DFT results

Compound  Functional  Segregation energy E_seg from the bulk [eV]  Electron barrier height shift [eV]
P for Ge in plane 2 (site 3, with 1 Ge and 3 Si as neighbours) at a contact of amorphous Ti0.33(Si,Ge)0.67 on Si0.5Ge0.5, sample 3  r2SCAN (VASP, unrelaxed, k points: 4)  -0.71  -0.610
Si/amorphous Ti0.50Si0.50 interface (sample 7) with As in place of Si at site 1 of layer 2 (neighboring atoms: 1 Ti and 4 Si)  HSE06 + spin-orbit coupling  -0.35  -0.226